First-principles data

crystal; system; theory; remark; length of the new Ge-Br bond in the product [Å]
clean rutile-type GeO2(110); "etch step *Ge + *OH + HBr(g) → *Ge-Br + H2O(g) (HBr turning OH into H2O; once the site has reacted with 1 HBr), simulation cell of 1.07 nm²"; r²SCAN+rVV10; sensitive to the slab's thickness; 2.35